Calculated properties

[HSE06] Na2BaMg(PO4)2 (space group P-3m1, No. 164): total magnetic moment per atom = 0.0 μB/atom
[PBE] LuIrH3 (space group Pm-3m, No. 221): total magnetic moment per atom = 0.0 μB/atom
[r2SCAN+U] Li2CuUO4 (space group I-4m2, No. 119): total magnetic moment per atom = 0.0 μB/atom
[r2SCAN+D3] NH4F (space group P63mc): total magnetic moment per atom = 0.0 μB/atom
[r2SCAN] Li4ScSeBr5 (space group C2/m, No. 12): total magnetic moment per atom = 0.0 μB/atom
[r2SCAN+rVV10] BiO(NO3) (space group Cm, No. 8): total magnetic moment per atom = 0.0 μB/atom
[PBEsol] Ca3Pt2AuAs3 (space group P-6m2, No. 187): total magnetic moment per atom = 0.0 μB/atom
[r2SCAN] MnOsAs (space group P-62m, No. 189): total magnetic moment per atom = 1.3 μB/atom
[r2SCAN] merwinite (Ca3MgSi2O8): total magnetic moment per atom = 0.0 μB/atom
[r2SCAN+rVV10] BaSn3S4 (space group R3m, No. 160): total magnetic moment per atom = 0.0 μB/atom
[optB86b-vdW] PbBi2Te2Se2 (space group R-3m, No. 166): total magnetic moment per atom = 0.0 μB/atom
[PBE] Re2Co (space group P63/mmc, No. 194): total magnetic moment per atom = 0.0 μB/atom
[r2SCAN] SrB2C6 (space group Fmm2): total magnetic moment per atom = 0.0 μB/atom
[r2SCAN+rVV10] Sn2(BO3)F (space group P321, No. 150): total magnetic moment per atom = 0.0 μB/atom
[PBEsol] Ba3Nb2O7 (space group I4/mmm, No. 139): total magnetic moment per atom = 0.0 μB/atom
[r2SCAN] Pd2B (space group Pnnm, No. 58): total magnetic moment per atom = 0.0 μB/atom
[r2SCAN] VNi3 (space group P63/mmc, No. 194): total magnetic moment per atom = 0.0 μB/atom
[r2SCAN+D4] Ge2P2S6 (space group P21/c, No. 14): total magnetic moment per atom = 0.0 μB/atom
[r2SCAN+rVV10] HfSI (space group P42/mmc, No. 131): total magnetic moment per atom = 0.0 μB/atom
[PBE] NaLiYbIn4 (space group P-6m2, No. 187): total magnetic moment per atom = 0.0 μB/atom
[r2SCAN+rVV10] KAlSiTe4 (space group P4/nbm, No. 125): total magnetic moment per atom = 0.0 μB/atom
[r2SCAN+D4] ThTe2Br2 (space group P-1, No. 2): total magnetic moment per atom = 0.0 μB/atom
[r2SCAN] RbThAu4 (space group P6/mmm, No. 191): total magnetic moment per atom = 0.0 μB/atom
[r2SCAN+rVV10] LiGeBO4 (space group P63, No. 173): total magnetic moment per atom = 0.0 μB/atom
[r2SCAN] LuMg2Ga2 (space group I4/mmm): total magnetic moment per atom = 0.0 μB/atom
[r2SCAN] AuGa4 (space group Im-3m, No. 229): total magnetic moment per atom = 0.0 μB/atom
[r2SCAN] PbO2 (space group P-3m1, No. 164): total magnetic moment per atom = 0.0 μB/atom
[r2SCAN] Rh3Sn2 (space group P-6m2, No. 187): total magnetic moment per atom = 0.0 μB/atom
[r2SCAN+rVV10] AgScF6 (space group P21/c): total magnetic moment per atom = 0.0 μB/atom
[r2SCAN] KAu2Sn2 (space group P4/nmm, No. 129): total magnetic moment per atom = 0.0 μB/atom
[PBEsol] BaCoPtGe2 (space group I-4m2, No. 119): total magnetic moment per atom = 0.0 μB/atom
[r2SCAN] BaZnGaPb2 (space group I4mm): total magnetic moment per atom = 0.0 μB/atom